First-principles data

Ba2FeIr4Ge3 (P-4m2) by LAK => DOS within ~0.2 eV of E$_{F}$ 0.396 states/eV per atom, spin polarization around the Fermi energy -9.60 %, largest single-site spin moment (m$_{max}$) 3.375 Bohr magnetons
AlZnCoBa (R3m), +3% biaxial strain in the (11-20) plane by CHGNet 0.3.0 (machine-learned potential) => energy relative to the unstrained structure 8.141 meV atom⁻¹, mean in-plane stress (negative in compression) 1.892 GPa
C$_{6}$H$_{2}$F$_{4}$ (P2$_{1}$/c), at 8 GPa by PET-OMat-S+D3(BJ) (machine-learned potential) (remark: without LO-TO splitting) => highest Γ-point phonon frequency 3301 cm⁻¹
WTa2S2Se4 (Cm) by r2SCAN+D3(BJ) => average Ta-site bond length (6 nearest neighbors) 2.539 Å
Mg3Hg2Zn3S8 (P3m1) by BEEF-vdW => calculated direct band gap 1.183 eV
SnInSb (I4mm) by PET-OMat-S (machine-learned potential) => enthalpy of formation 0.06 eV atom⁻¹
SnGe$_{3}$C$_{6}$ (R3m) by DFT-PBEsol => enthalpy of formation 0.99 eV atom⁻¹
LuBaP$_{2}$O$_{8}$ (P-3m1), -1% biaxial strain in the (0001) plane by HSE03+SOC => calculated band-gap energy 0.00 eV
AlMo$_{3}$C$_{2}$ MAX phase by DFT-PBEsol => enthalpy of formation -0.10 eV atom⁻¹
MoV3O8 (P2/m) by PET-OMat-S (machine-learned potential) (remark: doubtful: it relaxed to a cell whose proportions differ from the given one's by over 8%) => bulk modulus 212 GPa
YCo3B2 (P6/mmm) by DFT-HSE06 => calculated band-gap energy 0.00 eV; vs measured: band gap = 0 eV (a metal, no gap)
Sn$_{3}$Ni$_{3}$Ag (Cm) by DFT-PBEsol => cell volume per atom 16.9 A^3/atom
InCu$_{6}$O$_{8}$ (Fm-3m) by DFT-r2SCAN => cell volume per atom 12.8 A^3/atom
NbSnPt2S8 (C2/m) by rev-vdW-DF2 => DOS within ~0.4 eV of E$_{F}$ 0.219 states/eV per atom
Pd$_{18}$Mo$_{2}$MgLi$_{3}$ (I4mm) by DFT-r2SCAN => cell volume per atom 14.7 A^3/atom
Al$_{7}$Co$_{2}$Cu$_{2}$ (C2/m) by EAM (force field) (remark: doubtful: it relaxed to a cell whose proportions differ from the given one's by over 8%) => bulk modulus 81 GPa